Simulation summary

roquesite (InCuS₂), iron dopant on an indium site, 1 in every 8 substituted; LC-ωPBE; computed largest energy gap near the Fermi level: 5.686 eV; computed electronic gap between occupied and empty levels: 5.686 eV; total spin moment per cell: 5 μ_B; largest local spin magnetic moment μ_spin: 3.937 μ_B; vs experimental value: undoped InCuS2 (chalcopyrite, I-42d): band gap = 1.5 eV (298 K)
Sn₄GeTe₅ in R-3m, (11-20) surface, 4.4 Å thick layer; HISS (remark: doubtful: it includes the strain energy of another functional's geometry); E_surf: 0.14 J m-2
RuSc₂LiO₆ in P2₁/c, neutral oxygen-site vacancy (site 2 of 3), 40-site supercell; r2SCAN+D3(BJ) (remark: not the ground state); total spin moment per cell: 10 μ_B; largest local spin magnetic moment μ_spin: 1.708 μ_B
Co₂NbTa in P2₁/m; GGA-PBEsol; average DOS within approximately ±0.2 eV of the Fermi level: 0.615 states/eV per atom
Al₃Zn₄MgCa₂ in P-4m2, neutral zinc-site vacancy (site 2 of 3), 30-site supercell; BEEF-vdW; average DOS within approximately ±0.4 eV of the Fermi level: 0.454 states/eV per atom
orthorhombic PdGe, (110) surface, 7.6 Å thick layer; r2SCAN meta-GGA (remark: doubtful); average DOS within approximately ±0.2 eV of the Fermi level: 0.413 states/eV per atom
Y6Ge2SbSe3 in P-1, neutral Sb-on-Se antisite (site 1 of 2), 36-atom cell; r2SCAN meta-GGA; average DOS within approximately ±0.4 eV of the Fermi level: 0.165 states/eV per atom
orthorhombic ZnSiN2 in Pna21, Ta substituting for Zn, 1 in 8; r2SCAN meta-GGA; substitution energy: 3.93 eV
Hf3Te2 in I4/mmm, sheet, 1 layer; r2SCAN+D3(BJ); WF: 4.02 eV
Ta5Cu4Ge4 in I4/m, (101) surface, 10.3 Å film; GGA-PBEsol; WF: 4.32 eV
InPd in P2₁3, (001) surface, 7.8 Å thick layer; r2SCAN meta-GGA; WF: 4.39 eV
InNi₂Y in P6₃/mmc; r2SCAN meta-GGA; a-axis lattice constant: 4.366 angstrom; lattice constant c: 8.537 angstrom; density ρ: 7.568 g/cm^3; average nearest-neighbor distance: 2.662 angstrom; minimum interatomic distance: 2.611 angstrom
InAu₂ in Cmc2₁, germanium dopant on an indium site, 1 in every 12 substituted; GGA-PBEsol; substitution energy: 0.60 eV
SnPt2S2Se4 in P3m1; r2SCAN+D3(BJ); a-axis lattice constant: 3.698 angstrom; lattice constant c: 16.60 angstrom
BiScO₃ in P2₁/c, (001) surface, 11.3 Å thick layer; HSEsol+SOC; electron affinity: 2.38 eV
CdLiRbS₂ in I-4m2, neutral lithium on the cadmium site, 25-site supercell; HSE06 hybrid DFT (remark: doubtful: the moment doesn't fit the electron count, so bands are partly filled on this k-mesh); computed largest energy gap near the Fermi level: 3.193 eV; computed electronic gap between occupied and empty levels: 0.000 eV; total spin moment per cell: 0.748 μ_B; largest local spin magnetic moment μ_spin: 0.057 μ_B